{"formula": "Ta2NbIn", "sg": "P4/mmm", "xc": "MACE-MPA-0 (machine-learned potential)", "bulk modulus [GPa]": 162}